Relaxed structures from a DFT study of these cases:
- the reaction Ni(HCOO)* + F* + HCOOH(g) → Ni(HCOO)2* + HF(g) at a top Ni atom (originally bonded to 5 F) on NiF2(110)
- the reaction Ni(HCOO)2* → Ni vacancy + Ni(HCOO)2(g) at a top Ni atom (originally bonded to 5 F) on NiF2(110)
- the reaction Ni* + 2 F* → Ni vacancy + NiF2(g) at a top Ni atom (originally bonded to 5 F) on NiF2(110)
- the reaction Ni* + 2 F* + 2 HCOOH(g) → Ni vacancy + Ni(HCOO)2(g) + 2 HF(g) at a top Ni atom (originally bonded to 5 F) on NiF2(110)
- the vacancy left by removing a top Ni atom (originally bonded to 5 F) and 2 F on NiF2(110)
- the etch reaction NiF2(s) + 2 HCOOH(g) → Ni(HCOO)2(g) + 2 HF(g) of bulk NiF2 (P42/mnm)
- a top Ni atom (originally bonded to 5 F) carrying 1 HCOO (the surface has 1 F fewer) on NiF2(110)
- a top Ni atom (originally bonded to 5 F) carrying 2 HCOO (the surface has 2 F fewer) on NiF2(110)

They can include metastable forms and reference structures, such as a clean host or a free molecule. Learned potentials proposed many of the starting structures, and made any amorphous part.

A slab (C2F70H2Ni36O4), relaxed in r2SCAN+rVV10 with the first 30 atoms held:
114
Lattice="11.2599 0 0 -3.6543 10.6504 0 0 0 30" pbc="T T F"
F 0.008 0.012 6.001
F 8.783 1.787 6
F 6.296 3.562 6.001
F 3.811 5.337 6.001
F 1.325 7.111 6
F -1.161 8.887 6.001
F 2.423 0.765 7.205
Ni 10.013 0.883 7.187
F 6.344 1 7.158
F -0.063 2.54 7.206
Ni 7.528 2.658 7.186
F 3.859 2.776 7.16
F 8.711 4.315 7.204
Ni 5.042 4.434 7.188
F 1.372 4.551 7.16
F 6.225 6.09 7.204
Ni 2.556 6.208 7.188
F -1.113 6.326 7.159
F 3.739 7.865 7.205
Ni 0.071 7.983 7.187
F 7.661 8.101 7.16
F 1.253 9.64 7.204
Ni -2.415 9.759 7.188
F 5.175 9.876 7.16
Ni 4.384 0.884 7.308
Ni 1.899 2.659 7.31
Ni -0.588 4.435 7.309
Ni 8.187 6.209 7.308
Ni 5.702 7.985 7.309
Ni 3.214 9.76 7.309
F -1.197 8.837 8.548
F 8.75 1.739 8.556
F 6.263 3.513 8.553
F 3.772 5.289 8.55
F 1.291 7.065 8.553
F 7.579 10.613 8.556
F 4.432 0.958 9.243
F 8.254 6.277 9.247
F 5.749 8.065 9.244
F 3.269 9.833 9.244
F 1.943 2.74 9.253
F -0.531 4.501 9.259
F 2.021 0.21 10.435
F 8.311 3.754 10.442
F 5.824 5.533 10.419
F 3.339 7.313 10.44
F 0.856 9.084 10.436
Ni 0.025 0.041 10.531
Ni 5.653 0.035 10.522
Ni 3.164 1.811 10.536
Ni 8.801 1.816 10.533
F -0.462 1.979 10.456
Ni 6.317 3.591 10.53
Ni 3.829 5.364 10.519
Ni 1.342 7.141 10.523
Ni 6.967 7.131 10.513
Ni -1.145 8.916 10.513
Ni 4.482 8.911 10.53
F 6.798 1.637 10.614
F 4.316 3.415 10.614
Ni 0.68 3.582 10.572
F 1.826 5.196 10.623
Ni -1.795 5.342 10.559
F -0.657 6.96 10.62
F 8.112 8.737 10.617
F 5.626 10.511 10.621
F 4.381 0.854 11.808
F 1.903 2.627 11.828
F 8.122 6.165 11.797
F 5.677 7.956 11.812
F 3.194 9.737 11.818
F -0.638 4.351 11.864
F 0.09 0.173 12.514
F 8.867 1.931 12.519
F 6.417 3.723 12.51
F 3.961 5.522 12.49
F 1.453 7.304 12.516
F -1.052 9.084 12.481
F 1.504 4.676 13.531
F -1.097 6.524 13.489
Ni 4.452 0.96 13.742
F 3.991 2.861 13.712
Ni 8.231 6.308 13.722
Ni 5.743 8.066 13.744
F 7.703 8.213 13.735
Ni 3.272 9.854 13.748
F 5.234 9.964 13.733
F 6.414 1.097 13.767
Ni 2.009 2.765 13.799
Ni -0.477 4.641 13.841
Ni 2.631 6.279 13.808
Ni 0.097 8.085 13.799
F 2.516 0.813 13.931
Ni 10.047 0.987 13.866
Ni 7.601 2.778 13.884
Ni 5.117 4.523 13.869
Ni -2.363 9.859 13.851
F 8.777 4.455 14.022
F 6.279 6.198 14.029
F 3.778 7.962 14.027
F 1.323 9.707 14.029
O -0.025 2.636 14.284
F 3.778 5.335 15.033
F -1.189 8.835 15.028
F 11.241 0.003 15.065
F 8.731 1.74 15.084
F 6.303 3.58 15.071
O 1.205 6.985 15.138
C 0.367 2.552 15.556
O -0.134 5.257 15.706
O 1.557 2.701 15.804
C 0.632 6.199 15.977
H -0.404 2.366 16.306
H 0.844 6.386 17.038

A slab (C2F70H2Ni36O4), relaxed in r2SCAN+rVV10 with the first 30 atoms held:
114
Lattice="11.2599 0 0 -3.6543 10.6504 0 0 0 30" pbc="T T F"
F 0.008 0.012 6.001
F 8.783 1.787 6
F 6.296 3.562 6.001
F 3.811 5.337 6.001
F 1.325 7.111 6
F -1.161 8.887 6.001
F 2.423 0.765 7.205
Ni 10.013 0.883 7.187
F 6.344 1 7.158
F -0.063 2.54 7.206
Ni 7.528 2.658 7.186
F 3.859 2.776 7.16
F 8.711 4.315 7.204
Ni 5.042 4.434 7.188
F 1.372 4.551 7.16
F 6.225 6.09 7.204
Ni 2.556 6.208 7.188
F -1.113 6.326 7.159
F 3.739 7.865 7.205
Ni 0.071 7.983 7.187
F 7.661 8.101 7.16
F 1.253 9.64 7.204
Ni -2.415 9.759 7.188
F 5.175 9.876 7.16
Ni 4.384 0.884 7.308
Ni 1.899 2.659 7.31
Ni -0.588 4.435 7.309
Ni 8.187 6.209 7.308
Ni 5.702 7.985 7.309
Ni 3.214 9.76 7.309
F -1.177 8.859 8.543
F 7.587 10.629 8.544
F 8.759 1.753 8.558
F 6.275 3.531 8.559
F 3.791 5.309 8.56
F 1.306 7.087 8.559
F 4.401 0.905 9.244
F -0.572 4.457 9.246
F 5.716 8.008 9.246
F 3.231 9.782 9.248
F 1.896 2.698 9.253
F 8.219 6.213 9.252
Ni 5.634 0.01 10.528
F 2.003 0.189 10.491
Ni 3.145 1.794 10.516
Ni 8.777 1.786 10.536
F -0.487 1.939 10.53
Ni 6.299 3.56 10.539
F 8.289 3.721 10.53
Ni 3.8 5.327 10.54
F 5.796 5.503 10.522
Ni 1.321 7.101 10.537
Ni 6.955 7.094 10.516
F 3.324 7.279 10.523
F 8.097 8.699 10.531
Ni -1.163 8.888 10.505
Ni 4.465 8.878 10.528
F 0.844 9.057 10.521
Ni -3.652 10.649 10.505
F 6.774 1.609 10.56
F 4.302 3.385 10.56
Ni 0.63 3.575 10.587
F 1.811 5.166 10.568
Ni -1.791 5.314 10.587
F -0.673 6.95 10.566
F 5.601 10.48 10.56
F 4.391 0.895 11.817
F 1.951 2.689 11.813
F -0.587 4.435 11.843
F 8.134 6.177 11.813
F 5.694 7.973 11.817
F 3.215 9.759 11.82
F 8.738 1.786 12.539
F 6.314 3.582 12.544
F 3.81 5.343 12.545
F 1.387 7.136 12.539
F -1.141 8.962 12.479
F 7.615 10.618 12.479
F -0.044 2.503 13.643
F -1.103 6.406 13.622
Ni 4.408 0.917 13.749
Ni 1.885 2.657 13.738
Ni 8.231 6.249 13.736
Ni 5.705 7.988 13.749
Ni 3.228 9.777 13.747
Ni 10.059 0.903 13.78
Ni 0.053 8.004 13.78
F 7.664 8.145 13.846
F 2.45 0.764 13.879
F 6.385 1.033 13.896
Ni 7.56 2.726 13.897
F 3.869 2.8 13.916
Ni 5.058 4.455 13.91
F 6.248 6.111 13.944
Ni 2.553 6.182 13.9
F 3.73 7.875 13.922
F 1.268 9.662 13.905
Ni -2.4 9.78 13.854
F 5.19 9.897 13.878
F 8.701 4.39 14.09
F 1.41 4.518 14.077
Ni -0.575 4.446 14.494
F 0.005 0.044 15.038
F -1.165 8.846 15.038
F 6.286 3.531 15.107
F 3.819 5.362 15.109
O 8.846 1.774 15.18
O 1.26 7.126 15.181
O -0.886 3.194 16.045
O -0.276 5.709 16.036
C 9.543 2.286 16.138
C 0.553 6.619 16.133
H 9.383 1.841 17.131
H 0.702 7.068 17.125

A slab (C2F70H2Ni36O4), relaxed in r2SCAN+rVV10 with the first 30 atoms held:
114
Lattice="11.2599 0 0 -3.6543 10.6504 0 0 0 30" pbc="T T F"
F 0.008 0.012 6.001
F 8.783 1.787 6
F 6.296 3.562 6.001
F 3.811 5.337 6.001
F 1.325 7.111 6
F -1.161 8.887 6.001
F 2.423 0.765 7.205
Ni 10.013 0.883 7.187
F 6.344 1 7.158
F -0.063 2.54 7.206
Ni 7.528 2.658 7.186
F 3.859 2.776 7.16
F 8.711 4.315 7.204
Ni 5.042 4.434 7.188
F 1.372 4.551 7.16
F 6.225 6.09 7.204
Ni 2.556 6.208 7.188
F -1.113 6.326 7.159
F 3.739 7.865 7.205
Ni 0.071 7.983 7.187
F 7.661 8.101 7.16
F 1.253 9.64 7.204
Ni -2.415 9.759 7.188
F 5.175 9.876 7.16
Ni 4.384 0.884 7.308
Ni 1.899 2.659 7.31
Ni -0.588 4.435 7.309
Ni 8.187 6.209 7.308
Ni 5.702 7.985 7.309
Ni 3.214 9.76 7.309
F 6.271 3.522 8.547
F 3.775 5.299 8.54
F -1.187 8.84 8.537
F 8.756 1.75 8.551
F 1.297 7.075 8.567
F 7.583 10.621 8.551
F 4.401 0.922 9.248
F 5.73 8.021 9.246
F 3.239 9.794 9.246
F 1.933 2.724 9.253
F -0.552 4.493 9.263
F 8.247 6.253 9.255
F 2.001 0.208 10.45
F 5.82 5.51 10.447
Ni 0.005 0.03 10.527
Ni 5.637 0.018 10.525
Ni 3.147 1.804 10.549
Ni 8.789 1.794 10.525
F -0.472 1.97 10.479
Ni 6.31 3.565 10.52
F 8.306 3.737 10.489
Ni 3.829 5.337 10.494
Ni 1.33 7.121 10.542
Ni 6.967 7.11 10.539
F 3.322 7.289 10.495
Ni -1.172 8.909 10.486
Ni 4.473 8.888 10.527
F 0.841 9.059 10.498
F 6.785 1.609 10.565
F 4.306 3.392 10.557
Ni 0.674 3.574 10.565
F 1.824 5.19 10.619
Ni -1.808 5.337 10.6
F -0.658 6.959 10.62
F 8.094 8.732 10.572
F 5.611 10.489 10.572
F 4.378 0.854 11.82
F 8.147 6.215 11.833
F 5.665 7.957 11.817
F 3.188 9.727 11.819
F 1.917 2.678 11.853
F -0.573 4.375 11.864
F -1.132 9.088 12.441
F 0.038 0.132 12.513
F 8.809 1.805 12.502
F 6.328 3.594 12.49
F 3.933 5.402 12.461
F 1.44 7.245 12.614
F -1.011 6.497 13.495
F 8.705 4.313 13.708
Ni 0.008 8.132 13.69
Ni 3.257 9.809 13.748
Ni 4.403 0.931 13.758
F 6.361 1.029 13.826
Ni 1.966 2.768 13.843
F 3.955 2.832 13.788
F 1.432 4.723 13.773
Ni 2.711 6.194 13.752
Ni 8.266 6.252 13.846
Ni 5.757 8.012 13.755
F 7.691 8.206 13.762
F 5.207 9.905 13.782
F 2.465 0.804 13.897
Ni 10.01 0.94 13.876
Ni 7.559 2.696 13.852
Ni 5.136 4.466 13.875
Ni -0.604 4.564 13.872
F 6.24 6.144 13.937
Ni -2.423 9.848 13.862
F 3.745 7.899 14.004
F 1.292 9.644 14.002
O -0.06 2.582 14.28
F 3.811 5.344 15.028
F -1.14 8.883 14.993
F 8.698 1.703 15.082
F 6.316 3.534 15.072
F 7.556 10.636 15.091
C 0.307 2.501 15.564
O 1.492 2.658 15.829
O -0.761 4.992 15.778
O 8.578 6.202 15.762
H -0.473 2.303 16.298
C -1.713 5.634 16.314
H -1.674 5.704 17.411
